Simulation summary

crystal & symmetry & case & method & remark & substitution energy [eV] \\
\hline
α-O2Te & - & hafnium at the tellurium position, 1 in 8 & DFT (r2SCAN) & doubtful & -7.41 \\
Nb3MnSe6 & P6322 & I substituting for Se, 1 in 24 & hybrid DFT (HSE06) & - & 0.80 \\
rhombohedral Cl6GeLi2Pb & R3, No. 146 & antimony at the germanium position, 1 in 4 & DFT (PBEsol) & - & 1.70 \\
cubic CV3Zr3 & Fd-3m, No. 227 & silicon at the carbon position, 1 in 4 & hybrid DFT (HSE06) & - & 1.57 \\